DFT results

MACE-MPA-0 (machine-learned potential) run on titanium zirconium oxide (Ti2Zr2O) [P4/mmm], +1.6% biaxial strain parallel to (110) finished: volume per atom = 17 Å³ per atom
r2SCAN+rVV10 run on Hf4ZrSe8Te2 [P3m1] finished: volume per atom = 26 Å³ per atom